First-principles data

formula & system & functional & result \\
\hline
H-covered (000-1) surface of 4H-SiC & reaction AlCH3(g) + H* → AlH(CH3)* (insertion in a surface bond) at a surface C atom, periodic surface cell, 0.98 nm² & r2SCAN+rVV10 & d(Al–C) at the TS (bond formed) 2.36 Å; d(Al–H) at the TS (bond formed) 1.59 Å; TS bond length of the C–H bond that is cleaved 1.59 Å; lower bound on the imaginary mode frequency at the first-order saddle point 1281 cm-1 \\
clean (110) surface of molybdenum & reaction AlMe2(OiPr) → AlMe(OiPr)* + Me* (AlMe2(OiPr) = isopropoxodimethylaluminium), simulation cell cross-section 1.12 nm² & r2SCAN+rVV10 & dTS(Al–C) of the bond cleaved in the reaction 2.97 Å; lower bound on the saddle-point imaginary frequency 181 cm-1 \\